Computed values

At the HSE06 hybrid DFT level, the (100) face of intermetallic PdCu$_3$ (I4/mmm, #139) (film thickness 9.2 Å) (remark: doubtful: the k-mesh, or the interpolation on it, may be too coarse) shows a work function Φ of 4.57 eV.
Experiment gives undoped TaKO3 (perovskite, Pm-3m) a band gap of 3.5 eV (approximate). At the EV93 level, substitutional Sr on the K site in cubic TaKO$_3$ (12.5% Sr doping) shows a calculated maximum bandgap in the neighbourhood of the Fermi energy of 2.592 eV and a calculated occupied-unoccupied gap of 0.000 eV.
According to HSE06 hybrid DFT, substitutional P on the O site in barium tin titanium oxide (Ba$_2$SnTiO$_6$) (Fm$\bar{3}$m, #225) (4.17% P doping) has a calculated maximum bandgap in the neighbourhood of the Fermi energy of 1.259 eV, a calculated occupied-unoccupied gap of 1.025 eV, a net spin magnetization integrated over the cell of 1 Bohr magnetons and a largest on-site spin moment of 0.354 Bohr magnetons.
At the DFT (PBEsol) level, intermetallic Ti$_4$Mn$_2$FePd (I$\bar{4}$m2, #119) shows an enthalpy of formation of -0.42 eV per atom.
At the r2SCAN meta-GGA level, PtLa$_8$As$_3$Te$_4$ (R$\bar{3}$m, #166) shows an electronic DOS in a window of about ±0.4 eV centered on the Fermi energy of 0.607 states/eV per atom.
According to MACE-MPA-0 (machine-learned potential), a neutral O interstitial in NaHCN2 (Pbcm) (40-atom cell, from the pure elements) has a defect formation enthalpy ΔH$_f$ of -0.11 eV.
According to SevenNet-0 (machine-learned potential), substitutional Au on the Co site (16-fold site) in intermetallic ZrCo$_5$ (F$\bar{4}$3m, #216) (1 of 20 replaced) has a substitution energy of -0.36 eV.
According to r2SCAN meta-GGA, iron aluminum boride (FeAl$_2$B$_2$) (P4/mbm, #127) has an electronic DOS in a window of about ±0.4 eV centered on the Fermi energy of 0.320 states/eV per atom, a spin polarisation of the electronic states near the Fermi level of 5.84 % and a largest on-site spin moment of 0.468 Bohr magnetons.
At the DFT (PBEsol) level, TiPtAg (P2/m) shows an electronic DOS in a window of about ±0.4 eV centered on the Fermi energy of 1.087 states/eV per atom, a spin polarisation of the electronic states near the Fermi level of 12.77 % and a largest on-site spin moment of 0.455 Bohr magnetons.
At the MACE-MPA-0 (machine-learned potential) level, the (100) face of Ba$_4$PBiO (I4mm, #107) (film thickness 5.1 Å) shows a surface formation energy of 0.28 J/m^2.
According to HSE06 hybrid DFT, the (11$\bar{2}$0) face of intermetallic GaAl$_5$ (P$\bar{6}$m2, #187) (film thickness 4.3 Å) (remark: doubtful) has a work function Φ of 4.24 eV.
According to N12-SX, the (10-10) surface of 2H-CuAlO2 (P63/mmc) (9.9 Å film) has a calculated electronic band gap of 2.89 eV.